DFT results

crystal, system, functional, result
gaseous RhCp(CO)(py)⁻, "doublet, anion of: carbonyl(cyclopentadienyl)(pyridine)rhodium", ωB97X-D3(BJ), Hirshfeld spin population on the carbonyl ligand 0.00; Hirshfeld spin population on the pyridine ligand 0.98
gaseous RhCp(CO)(N2)⁺, "doublet, cation of: carbonyl(cyclopentadienyl)(dinitrogen)rhodium", ωB97X-D3(BJ), Hirshfeld spin population on the carbonyl ligand 0.06; Hirshfeld spin population on the dinitrogen ligand 0.04
gaseous RhCp(CO)(py)⁺, "doublet, cation of: carbonyl(cyclopentadienyl)(pyridine)rhodium", ωB97X-D3(BJ), Hirshfeld spin population on the carbonyl ligand 0.06; Hirshfeld spin population on the pyridine ligand 0.04
gaseous RhCp(CO)(NMe3)⁺, "doublet, cation of: carbonyl(cyclopentadienyl)(trimethylamine)rhodium", ωB97X-D3(BJ), Hirshfeld spin population on the carbonyl ligand 0.05; Hirshfeld spin population on the trimethylamine ligand 0.04
gaseous IrCp(CO)(PF3)⁻, "doublet, anion of: carbonyl(cyclopentadienyl)(trifluorophosphine)iridium", ωB97X-D3(BJ), Hirshfeld spin population on the carbonyl ligand 0.19; Hirshfeld spin population on the trifluorophosphine ligand 0.14